DFT results

NbMoSe$_2$Te$_2$ in P3m1, No. 156 | rev-vdW-DF2 | atomic volume 23.7 Å3/atom